Calculated properties

Within HSE06, AlIn2Sb3 in Fmmm, orthorhombic is found to have a theoretical band gap of 0.00 eV.

Within N12-SX, HgBaKSb in P4_2/mmc, tetragonal is found to have a theoretical band gap of 0.93 eV.

Within TM, Nb2Mo2AgCu3 in P4mm (+0.8% biaxial strain in the (001) plane) is found to have a theoretical band gap of 0.00 eV.

Within HSE06, Y4Eu4Ba in I4/mmm, tetragonal is found to have a theoretical band gap of 0.00 eV.